According to PBEsol, scandium indium nitride (Sc3InN4) in #15 has an energy relative to the C2/m order with 46% unlike pairs of -8.419 meV/atom.
According to RPBE, tantalum tungsten carbide (Ta3WC4) in #15 (remark: doubtful: it includes the strain energy of another functional's geometry) has an energy relative to the C2/m order with 46% unlike pairs of 2.016 meV/atom.